C54 titanium disilicide in Fddd by DFT-PBEsol (remark: without LO-TO splitting) -> ω_max(Γ) 441 cm⁻¹
rock-salt lanthanum phosphide by DFT-PBEsol (remark: without LO-TO splitting) -> ω_max(Γ) 168 cm⁻¹